First-principles data

DFT (r2SCAN) predicts that a random substitutional alloy of SrZr₀.₇₅Sn₀.₂₅O₃ (#62) has a mean nearest neighbour distances (Zr–O) of 2.10 Å and a mean nearest neighbour distances (Sn–O) of 2.07 Å.
DFT (r2SCAN) predicts that a random substitutional alloy of ScSe₀.₇₃₃As₀.₂₆₇ (#225) has a mean nearest neighbour distances (Sc–Se) of 2.75 Å and a mean nearest neighbour distances (Sc–As) of 2.68 Å.
DFT (r2SCAN) gives a random alloy of Y6W0.75Te0.25O12 (R-3) a mean nearest neighbour distances (W–O) of 1.94 Å and a mean nearest neighbour distances (Te–O) of 1.95 Å.
DFT (r2SCAN) gives a random substitutional alloy of MgSi₀.₂₅Ge₀.₇₅N₂ (#33) a mean nearest neighbour distances (Si–N) of 1.76 Å and a mean nearest neighbour distances (Ge–N) of 1.86 Å.
DFT (r2SCAN) predicts that a random alloy of Cu0.375Ag0.625GaSe2 (I-42d) has a mean nearest neighbour distances (Cu–Se) of 2.44 Å and a mean nearest neighbour distances (Ag–Se) of 2.63 Å.
r²SCAN+rVV10 gives a random alloy of AgIn0.35Al0.65Te2 (I-42d) a mean nearest neighbour distances (In–Te) of 2.79 Å and a mean nearest neighbour distances (Al–Te) of 2.63 Å.
DFT (r2SCAN) predicts that a random alloy of Sc0.754Y0.246N (Fm-3m) has a mean nearest neighbour distances (Sc–N) of 2.29 Å and a mean nearest neighbour distances (Y–N) of 2.36 Å.
DFT (r2SCAN) predicts that a random substitutional alloy of RhGa₀.₅Mg₀.₅ (#221) has a mean nearest neighbour distances (Rh–Ga) of 2.60 Å and a mean nearest neighbour distances (Rh–Mg) of 2.66 Å.
DFT (r2SCAN) gives a random substitutional alloy of CuSc₀.₅Ga₀.₅O₂ (#166) a mean nearest neighbour distances (Sc–O) of 2.11 Å and a mean nearest neighbour distances (Ga–O) of 2.00 Å.
r²SCAN+U gives a random substitutional alloy of LaV₀.₂₅Ti₀.₇₅O₃ (#62) a mean nearest neighbour distances (V–O) of 2.09 Å and a mean nearest neighbour distances (Ti–O) of 2.02 Å.
DFT (r2SCAN) predicts that a random substitutional alloy of BaTi₀.₃₈₁Sn₀.₆₁₉O₃ (#221) has a mean nearest neighbour distances (Ti–O) of 2.00 Å and a mean nearest neighbour distances (Sn–O) of 2.07 Å.
r²SCAN+rVV10 predicts that a random alloy of CdS0.375Te0.625 (P63mc) has a mean nearest neighbour distances (Cd–S) of 2.57 Å and a mean nearest neighbour distances (Cd–Te) of 2.81 Å.
r²SCAN+rVV10 gives a random substitutional alloy of Mo₀.₈₇₂Sn₀.₁₂₈S₂ (#160) a mean nearest neighbour distances (Mo–S) of 2.41 Å and a mean nearest neighbour distances (Sn–S) of 2.56 Å.
r²SCAN+U gives a random substitutional alloy of LaV₀.₅Fe₀.₅O₃ (#14) a mean nearest neighbour distances (V–O) of 2.01 Å and a mean nearest neighbour distances (Fe–O) of 2.02 Å.
DFT (r2SCAN) predicts that a random substitutional alloy of Cr₀.₅Mn₀.₅Au₄ (#87) has a mean nearest neighbour distances (Cr–Au) of 2.88 Å and a mean nearest neighbour distances (Mn–Au) of 2.88 Å.
DFT (r2SCAN) gives a random substitutional alloy of Ti₃Al₀.₇₅Ge₀.₂₅C₂ (#194) a mean nearest neighbour distances (Ti–Al) of 2.86 Å, a mean nearest neighbour distances (Ti–Ge) of 2.84 Å, a mean nearest neighbour distances (Al–Al) of 3.05 Å, a mean nearest neighbour distances (Al–Ge) of 3.09 Å and a mean nearest neighbour distances (Ge–Ge) of 3.21 Å.
DFT (r2SCAN) predicts that a random alloy of CuAl0.375In0.625Se2 (I-42d) has a mean nearest neighbour distances (Al–Se) of 2.42 Å and a mean nearest neighbour distances (In–Se) of 2.61 Å.
DFT (r2SCAN) predicts that a random substitutional alloy of Gd₀.₇₅Y₀.₂₅NbO₄ (#15) has a mean nearest neighbour distances (Gd–O) of 2.39 Å and a mean nearest neighbour distances (Y–O) of 2.37 Å.
DFT (r2SCAN) gives a random substitutional alloy of PdSe₀.₇₅S₀.₂₅ (#84) a mean nearest neighbour distances (Pd–Se) of 2.46 Å and a mean nearest neighbour distances (Pd–S) of 2.37 Å.
DFT (r2SCAN) gives a random alloy of Y0.875Bi0.125VO4 (I41/amd) a mean nearest neighbour distances (Y–O) of 2.37 Å and a mean nearest neighbour distances (Bi–O) of 2.43 Å.
r²SCAN+rVV10 gives a random substitutional alloy of CdSn₀.₂₅Si₀.₇₅As₂ (#122) a mean nearest neighbour distances (Sn–As) of 2.59 Å and a mean nearest neighbour distances (Si–As) of 2.37 Å.
DFT (r2SCAN) gives a random substitutional alloy of Sr₀.₇Ba₂.₃V₂O₈ (#166) a mean nearest neighbour distances (Sr–O) of 2.77 Å and a mean nearest neighbour distances (Ba–O) of 2.84 Å.
r²SCAN+rVV10 predicts that a random substitutional alloy of Mg₀.₆₂₅Ag₀.₃₇₅Te (#186) has a mean nearest neighbour distances (Mg–Te) of 2.78 Å and a mean nearest neighbour distances (Ag–Te) of 2.74 Å.
r²SCAN+U gives a random substitutional alloy of GdV₀.₂₅Cr₀.₇₅O₃ (#62) a mean nearest neighbour distances (V–O) of 2.01 Å and a mean nearest neighbour distances (Cr–O) of 1.99 Å.